According to LDA (CP2K, on a learned potential's structure), the C-decorated (20-23) grain boundary of Ru (interstitial site no. 1) has a specific resistance of 0.652 fΩ m². At the LDA (SIESTA, on a learned potential's structure, single-ζ) level, the (320) Σ13 coincidence-site-lattice boundary of copper with an interstitial oxygen atom in hole 3 shows a specific resistance of 0.712 fΩ m².